First-principles data

formula  case  method  remark  result
wurtzite beryllium oxide  interstitial hydrogen, total magnetic moment 0 μB for q = +1 and 1 μB for q = 0, metastable configuration at q = +1  r²SCAN  one charge is never the lowest (negative U)  total mass-weighted distortion ΔQ (+1/0) 1.62 amu^½ Å; maximum displacement of any atom between the q = +1 and q = 0 geometries 0.90 Å
alpha-gallium nitride  zinc incorporated on the gallium sublattice neighboring a missing gallium atom, total magnetic moment 0 μB for q = 0 and 1 μB for q = -1, metastable configuration at q = -1  HSE  the same atoms are lower as another defect  total mass-weighted distortion ΔQ (0/-1) 2.17 amu^½ Å; maximum displacement of any atom between the q = 0 and q = -1 geometries 0.12 Å